{"formula": "AlN", "case": "Al-site Hf adjacent to a N vacancy defect, charge +1, spin 1/2, about Cs symmetry, nucleus: N with 4 Al at 1.87 to 1.90 Å, 3.61 Å from the atom with the most spin, mean of 2 alike", "xc": "r2SCAN on HSE06 geometries", "¹⁴N quadrupole coupling constant e²qQ/h [MHz]": -0.13, "site spin magnetisation (Voronoi-cell integration) [electrons]": 0.062}
{"formula": "beta-Si3N4", "case": "Si-site Hg, charge -3, spin 1/2, about Cs symmetry, nucleus: N with 3 Si at 1.74 to 1.76 Å, 3.15 Å from the atom with the most spin", "xc": "r2SCAN on HSE06 geometries", "remark": "this charge is never the stable one", "¹⁴N quadrupole coupling constant e²qQ/h [MHz]": -2.47, "site spin magnetisation (Voronoi-cell integration) [electrons]": 0.050}
{"formula": "wurtzite GaN", "sg": "P63mc", "case": "Be on Ga's site next to In on Ga's site, charge 0, spin 1/2, about C1 symmetry, nucleus: N with 4 Ga at 1.95 to 1.96 Å, 2.98 Å from the atom with the most spin", "xc": "r2SCAN on HSE06 geometries", "¹⁴N quadrupole coupling constant e²qQ/h [MHz]": 0.26, "site spin magnetisation (Voronoi-cell integration) [electrons]": 0.050}
{"formula": "h-BN", "case": "B-site Mg adjacent to N-site O, at the measured lattice, charge +1, spin 1/2, about Cs symmetry, nucleus: N with 3 B at 1.44 to 1.45 Å, 2.43 Å from the atom with the most spin, mean of 2 alike, the lower in isotropic coupling's size of 2 such", "xc": "r2SCAN on HSE06 geometries", "remark": "the sign means little, as η is near 1", "¹⁴N quadrupole coupling constant e²qQ/h [MHz]": 0.21}